DFT results

## HfVS4 [P2/m], sheet, 1 layer
PBE+D3(BJ) results
N(E) within ~0.2 eV of E_F: 0.462 states/eV per atom
spin polarization near the Fermi level: 90.94 %
maximum local spin moment: 1.031 μ_B

## NbMoSe4 [Cm], sheet, 3 layers
DFT (PBE) results
N(E) within ~0.2 eV of E_F: 0.594 states/eV per atom

## CdNiSe2 [R3m], (11-20) surface, 6.1 Å film
DFT (PBE) results
N(E) within ~0.2 eV of E_F: 0.767 states/eV per atom
spin polarization near the Fermi level: -24.82 %
maximum local spin moment: 0.823 μ_B

## gamma-CuTi-type TiAg
DFT (PBEsol) results
remark: doubtful
N(E) within ~0.2 eV of E_F: 0.496 states/eV per atom
average electron speed at the Fermi level: 3.607 10⁵ m/s